Computed values

Compound; Symmetry; System; Theory; Remark; Electron effective mass m* [m_e]
TiMn₂ZnO₆; R3; -0.75% biaxial strain in the (0001) plane; HSE06 hybrid DFT; doubtful; 2.41